Simulation summary

DFT (r2SCAN) run on V6Mo3MnCr2 (space group Cmmm), uniaxial [010] strain of -1.2% finished: distance from Mn to its farthest first-shell neighbor = 2.551 Å, strain averaged over the two transverse directions = 0.506 %
BEEF-vdW run on ZnHg3Te4 (space group R3m) finished: enthalpy of formation = -0.13 eV atom⁻¹
rSCAN run on Hf2CTe (space group R-3m) finished: D(E) averaged from about 0.2 eV below to about 0.2 eV above EF = 0.310 states/eV per atom, average Fermi velocity = 3.803 10⁵ m/s
DFT (r2SCAN) run on Mg3ZnCl8 (space group C2) (remark: doubtful: it relaxed to a cell whose proportions differ from the given one's by over 8%) finished: me* = 0.49 m_e
hybrid DFT (HSE06) run on SrPb4SeS4 (space group Imm2) (remark: doubtful) finished: me* = 0.38 m_e
PET-MAD-S 1.6 (machine-learned potential) run on La2TeS (space group P6_3/mmc) finished: enthalpy of formation = -2.13 eV atom⁻¹
hybrid DFT (HSE06) run on Mo3CuAl2 (space group Pm), in the unit cell of Ti3CuAl2 finished: D(E) averaged from about 0.2 eV below to about 0.2 eV above EF = 0.529 states/eV per atom
DFT (PBEsol) run on MgVO2 (space group C2/m) finished: atomic volume = 9.3 Å³ per atom